Simulation summary

Formula & Space group & System & Functional & Remark & Site energy E_site for a position adjacent to 4 C and offset 2.2 Å from the middle of the fault toward the anion-polar face [eV] & Relative energy of the site coordinated by 3 C and 3 Si atoms, 5.0 Å from the fault centre towards the cation-terminated face [eV] \\
\hline
SiC & P6_3mc & interstitial sodium at a (0001) single Shockley-type stacking fault, (3,1) in Zhdanov notation,, 4H polytype, Zhdanov notation read toward the Si face, charge state +1, relative to its most stable bulk site on the lower-energy side of the polar fault & HSE06 on r2SCAN geometries (VASP) & not checked against measurements; uncertain by about 0.005 eV from the potential step across the fault & 1.405 & 0.007 \\